Simulation summary

r2SCAN run on SrAg6P2 (P4/mmm) finished: plasma frequency = 4.16 eV, rms Fermi velocity = 6.22 ×10⁵ m/s, resistivity times mean free path = 18.7 ×10⁻¹⁶ Ω m², lowest plasma frequency = 3.68 eV, highest plasma frequency = 4.98 eV, resistivity times mean free path along best axis = 13.5 ×10⁻¹⁶ Ω m²